Relaxed structures from a DFT study of these cases:
- bis(ethylcyclopentadienyl)ruthenium adsorbed on a full inhibitor layer of hexanethiol (bound by HexSH → C6H13S* + ½ H2; 5.7 per nm²) on bare Ru(0001)
- the reaction Ru(EtCp)2 → C14H17Ru* + H* (by C-H scission; Ru(EtCp)2 = bis(ethylcyclopentadienyl)ruthenium) at a full inhibitor layer of hexanethiol (bound by HexSH → C6H13S* + ½ H2; 5.7 per nm²) on bare Ru(0001)
- the reaction [C6H13S]* + Ru(EtCp)2 → EtCp* + [C6H13S]Ru(EtCp) (Ru(EtCp)2 = bis(ethylcyclopentadienyl)ruthenium) at a full inhibitor layer of hexanethiol (bound by HexSH → C6H13S* + ½ H2; 5.7 per nm²) on bare Ru(0001)
- bis(ethylcyclopentadienyl)ruthenium adsorbed on a full inhibitor layer of hexanethiol (bound by HexSH → C6H13S* + ½ H2; 5.7 per nm²), less one molecule per cell, on bare Ru(0001)
- the reaction Ru(EtCp)2 → C14H17Ru* + H* (by C-H scission; Ru(EtCp)2 = bis(ethylcyclopentadienyl)ruthenium) at a full inhibitor layer of hexanethiol (bound by HexSH → C6H13S* + ½ H2; 5.7 per nm²), less one molecule per cell, on bare Ru(0001)
- the reaction [C6H13S]* + Ru(EtCp)2 → EtCp* + [C6H13S]Ru(EtCp) (Ru(EtCp)2 = bis(ethylcyclopentadienyl)ruthenium) at a full inhibitor layer of hexanethiol (bound by HexSH → C6H13S* + ½ H2; 5.7 per nm²), less one molecule per cell, on bare Ru(0001)

They can include metastable forms and reference structures, such as a clean host or a free molecule. Learned potentials proposed many of the starting structures, and made any amorphous part.

A slab (C62H122Ru101S8), relaxed in r2SCAN+rVV10 with the first 50 atoms held:
293
Lattice="13.485 0 0 -6.7425 11.6784 0 0 0 35" pbc="T T F"
Ru 0 1.557 6
Ru 2.697 1.557 6
Ru 5.394 1.557 6
Ru 8.091 1.557 6
Ru 10.788 1.557 6
Ru -1.349 3.893 6
Ru 1.348 3.893 6
Ru 4.045 3.893 6
Ru 6.742 3.893 6
Ru 9.439 3.893 6
Ru -2.697 6.229 6
Ru 0 6.229 6
Ru 2.697 6.229 6
Ru 5.394 6.229 6
Ru 8.091 6.229 6
Ru -4.046 8.564 6
Ru -1.349 8.564 6
Ru 1.348 8.564 6
Ru 4.045 8.564 6
Ru 6.742 8.564 6
Ru -5.394 10.9 6
Ru -2.697 10.9 6
Ru 0 10.9 6
Ru 2.697 10.9 6
Ru 5.394 10.9 6
Ru 1.348 0.779 8.126
Ru 4.045 0.779 8.126
Ru 6.742 0.779 8.126
Ru 9.439 0.779 8.126
Ru 12.136 0.779 8.126
Ru 0 3.114 8.126
Ru 2.697 3.114 8.126
Ru 5.394 3.114 8.126
Ru 8.091 3.114 8.126
Ru 10.788 3.114 8.126
Ru -1.349 5.45 8.126
Ru 1.348 5.45 8.126
Ru 4.045 5.45 8.126
Ru 6.742 5.45 8.126
Ru 9.439 5.45 8.126
Ru -2.697 7.786 8.126
Ru 0 7.786 8.126
Ru 2.697 7.786 8.126
Ru 5.394 7.786 8.126
Ru 8.091 7.786 8.126
Ru -4.046 10.121 8.126
Ru -1.349 10.121 8.126
Ru 1.348 10.121 8.126
Ru 4.045 10.121 8.126
Ru 6.742 10.121 8.126
Ru 8.092 1.55 10.226
Ru 2.689 1.557 10.24
Ru 4.039 3.892 10.243
Ru 6.736 3.896 10.244
Ru 9.435 3.911 10.247
Ru -2.707 6.228 10.229
Ru -0.001 6.215 10.25
Ru 5.395 6.234 10.239
Ru -1.35 8.558 10.25
Ru 1.348 8.56 10.236
Ru 4.037 8.556 10.239
Ru 6.731 8.564 10.245
Ru -5.394 10.909 10.233
Ru -2.697 10.9 10.246
Ru 2.696 10.905 10.239
Ru 5.404 10.893 10.242
Ru 0.005 1.567 10.252
Ru 5.393 1.562 10.252
Ru 10.783 1.559 10.256
Ru -1.356 3.897 10.277
Ru 1.348 3.884 10.253
Ru 2.698 6.229 10.257
Ru 8.126 6.205 10.287
Ru -4.044 8.562 10.255
Ru 0.011 10.898 10.251
Ru 9.468 0.739 12.303
Ru 1.345 0.826 12.332
Ru 4.098 0.771 12.289
Ru 6.744 0.802 12.321
Ru 12.126 0.827 12.318
Ru 0.011 3.123 12.303
Ru 2.692 3.117 12.342
Ru 5.408 3.116 12.304
Ru 8.073 3.085 12.283
Ru 10.828 3.099 12.313
Ru 1.324 5.415 12.282
Ru 4.026 5.436 12.322
Ru 6.707 5.466 12.319
Ru -2.692 7.833 12.312
Ru 0.023 7.782 12.306
Ru 2.728 7.766 12.324
Ru 5.418 7.77 12.297
Ru 8.059 7.802 12.314
Ru -4.041 10.116 12.323
Ru -1.385 10.123 12.314
Ru 1.356 10.103 12.313
Ru 4.048 10.118 12.302
Ru 6.754 10.124 12.302
Ru -1.276 5.422 12.357
Ru 9.424 5.401 12.579
S -2.541 6.399 14.008
S -5.429 10.938 14.016
S 5.424 0.046 14.112
S 6.716 6.982 14.147
S 1.272 8.606 14.071
S 4.076 11.608 14.088
S 9.072 3.722 14.197
S 3.753 4.075 14.191
H 4.513 7.442 15.084
H 6.948 4.223 15.198
H 1.667 4.812 15.16
H 8.834 0.116 15.404
H 3.542 0.646 15.469
C 5.521 7.498 15.501
H -0.546 9.15 15.474
C 4.618 0.709 15.647
C 7.944 4.092 15.624
C 2.675 4.698 15.573
C 9.894 0.185 15.663
H 4.895 1.766 15.683
H 5.752 8.549 15.698
C 0.506 8.976 15.713
H 3.058 5.688 15.838
C -2.784 6.508 15.83
C -5.73 10.945 15.838
H 10.115 1.216 15.947
H 6.665 10.963 15.94
H 10.825 4.375 16.033
H 8.272 5.049 16.038
H -3.857 6.684 15.959
H 8.055 8.827 15.977
H 0.941 9.923 16.04
H -2.251 7.411 16.14
H 1.413 0.208 16.224
H 7.63 2.058 16.237
H 2.311 2.773 16.442
H 0.314 6.939 16.376
H -4.018 9.774 16.386
H 3.315 9.857 16.417
H -1.205 5.218 16.502
H 5.407 5.592 16.464
C -5.107 9.733 16.503
C -2.298 5.267 16.555
C 7.989 2.999 16.671
C 5.697 6.618 16.719
H -1.929 10.557 16.742
C 2.715 3.745 16.75
C 0.685 7.896 16.759
C 3.533 10.879 16.751
H 4.612 10.924 16.939
C -1.706 11.621 16.883
H 6.123 0.012 17.015
H 9.027 2.829 16.977
H 3.76 3.569 17.035
H 6.759 6.574 16.987
H 1.753 7.755 16.968
H 6.104 3.415 17.637
H 0.897 4.415 17.694
H 3.83 7.149 17.661
H -1.126 8.361 17.829
H 1.695 11.232 17.813
C 7.168 3.368 17.902
C 4.895 7.099 17.923
H 3.245 0.473 17.956
C 1.952 4.273 17.96
C -2.765 5.238 18.005
H 9.624 5.297 18.032
C -0.05 8.289 18.039
C -5.479 9.641 17.98
C 2.771 11.202 18.032
C 4.327 0.442 18.138
H 8.242 7.506 18.129
H 6.912 9.635 18.076
H 10.807 3.098 18.219
H 7.44 4.383 18.221
H 2.334 5.268 18.222
H 5.19 8.125 18.177
H 4.626 1.477 18.343
H 0.259 9.301 18.329
H 9.776 0.539 18.356
H -2.406 6.13 18.534
H -5.135 10.54 18.508
H -3.816 8.409 18.589
H -1.221 3.92 18.725
C 11.169 3.989 18.749
C 8.572 8.405 18.666
H 7.039 1.409 18.806
H 1.627 2.378 18.938
H 4.77 5.174 18.874
H -0.13 6.332 18.95
H 2.751 9.213 18.865
C 7.371 2.419 19.075
C 5.079 6.195 19.135
H -2.448 10.219 19.142
C 2.06 3.359 19.175
C 0.164 7.353 19.22
C 3.012 10.232 19.18
H 8.444 2.335 19.287
H 3.121 3.173 19.392
H 6.147 6.13 19.378
H 4.083 10.207 19.424
C -2.131 11.249 19.353
H 1.234 7.305 19.457
H -1.045 11.197 19.514
H 5.569 2.904 20.141
H 3.247 6.735 20.109
C 8.162 8.297 20.128
C 10.684 3.953 20.191
H 0.33 4.104 20.209
H 9.593 4.057 20.203
H -1.681 7.836 20.201
H 7.067 8.32 20.198
H 1.147 10.645 20.152
C 6.649 2.879 20.334
H 8.343 6.143 20.29
H 10.678 1.798 20.427
C 1.39 3.924 20.42
C 4.31 6.648 20.367
C 2.211 10.605 20.421
H 2.854 0.093 20.479
C -0.612 7.808 20.45
C 3.939 0.051 20.632
H 6.934 3.915 20.552
H 1.818 4.908 20.643
H -2.414 4.829 20.722
H 4.632 7.656 20.655
H -0.338 8.843 20.681
H -4.969 9.186 20.662
H 2.475 11.624 20.725
H 4.251 1.08 20.841
H -3.701 7.017 20.793
C 8.692 7.043 20.805
C 11.086 2.684 20.924
H -1.314 2.562 20.956
H 5.84 10.432 21.066
H 6.69 0.96 21.345
H 4.2 4.675 21.253
H 2.135 8.628 21.301
H 1.08 2.034 21.446
C 6.943 2.004 21.545
C 4.476 5.693 21.541
H -0.674 5.9 21.486
C 1.523 3.015 21.633
C 2.411 9.646 21.585
C -0.393 6.938 21.679
H -2.832 9.819 21.669
H 8.006 2.04 21.798
H 8.371 6.98 21.846
C -2.477 10.843 21.826
H 2.576 2.856 21.885
H 5.514 5.667 21.882
H 3.455 9.629 21.908
H 10.727 2.682 21.955
H 0.659 6.937 21.979
H -1.397 10.787 21.989
C 6.084 10.99 21.958
H -5.202 10.633 22.196
H 6.377 2.324 22.422
H 3.852 5.974 22.391
H 1.803 9.928 22.448
H 1.029 3.438 22.511
H -0.981 7.293 22.528
H 10.862 0.193 22.576
C -6.108 11.094 22.556
H -2.93 11.22 22.746
C 11.919 0.073 22.755
H 6.777 7.376 23.491
H 4.153 7.962 23.48
C 0.541 0.244 23.719
C 12.657 0.651 23.833
H -4.309 9.041 23.837
Ru 6.02 10.156 23.975
H 2.224 1.478 24.088
H 9.127 7.316 24.199
C 6.27 8.001 24.21
C 4.875 8.309 24.202
C 1.689 0.659 24.585
H 12.246 1.278 24.609
C -4.195 8.304 24.634
H -4.344 11.506 24.646
H -3.165 8.339 24.993
C 6.878 8.665 25.326
C 4.606 9.164 25.312
H 3.646 9.577 25.578
C 8.307 8.583 25.764
C 1.286 1.097 25.987
H 0.652 1.985 25.958
C 5.838 9.381 26.002
H -4.915 9.518 26.267
H 0.729 0.305 26.491
H 8.399 7.796 26.524
H 2.164 1.339 26.587
H 5.969 9.982 26.89
